{"formula": "cubic Ra2PdTeO6", "sg": "Fm-3m", "xc": "r2SCAN meta-GGA", "D_calc [g/cm3]": 8.77, "signed distance to the hull of all other phases (positive above) [meV per atom]": 57, "cohesive energy (E_coh) [eV/atom]": 4.46}
{"formula": "double perovskite LiLa2NbO6", "xc": "r2SCAN meta-GGA", "D_calc [g/cm3]": 6.10, "signed distance to the hull of all other phases (positive above) [meV per atom]": 5, "cohesive energy (E_coh) [eV/atom]": 6.61}